Compound  Space group  Case  Method  Remark  Result
4H-SiC  -  vacancy–gallium defect pair (v_C–Ga_Si), 4H polytype, charge 0, spin 1/2, on the hexagonal site of Si and the quasi-cubic site of C, about Cs symmetry, nucleus: C with 4 Si at 1.87 to 1.89 Å, 4.88 Å from the atom with the most spin, mean of 2 alike  HSE06  -  carbon-13 contact hyperfine coupling 24.6 MHz; ¹³C anisotropic hyperfine parameter b (A∥ = a + 2b) 2.89 MHz; spin density integrated over the atom's Voronoi cell 0.033 electrons; s-projected spin magnetization within the atom's PAW sphere 0.004 electrons; Np↑ − Np↓ in the atom's PAW sphere 0.014 electrons
C  Fd-3m, #227  rhenium on a lattice site, charge +1, spin 1, about Td symmetry, nucleus: C with 4 C at 1.53 to 1.55 Å, 4.38 Å from the atom with the most spin, mean of 12 alike  r²SCAN on HSE06 geometries  in a test radical the isotropic part was over 25% off the all-electron value  carbon-13 contact hyperfine coupling 0.39 MHz; ¹³C anisotropic hyperfine parameter b (A∥ = a + 2b) 0.22 MHz